First-principles data

| formula | system | method | result |
|---|---|---|---|
| gaseous SnCl2(NCMe)⁻ | doublet, in loosely held pieces, anion of: (acetonitrile)dichlorotin | ωB97X-D3(BJ) | charge on the Sn atom from Hirshfeld population analysis (HPA) -0.10 e; Hirshfeld charge on each Cl atom -0.39 e; Hirshfeld spin density on Sn 0.86; Hirshfeld spin population per Cl atom 0.05 |
| (-201) twin interface in beta-Ga2O3 | - | r2SCAN meta-GGA | smallest Ga-Ga interatomic spacing 3.04 Å; shortest Ga···O contact 1.83 Å; smallest O-O interatomic spacing 2.61 Å |